| Crystal | Space group | Theory | Mean Bader atomic volume of cobalt [Å^3] | Mean Bader atomic volume of germanium [Å^3] | Mean Bader atomic volume of silicon [Å^3] | Mean Bader atomic volume of phosphorus [Å^3] |
|---|---|---|---|---|---|---|
| CoGe₁₃Si₁₇P | P1, triclinic | DFT-r2SCAN | 16.5 | 22.5 | 19.7 | 24.0 |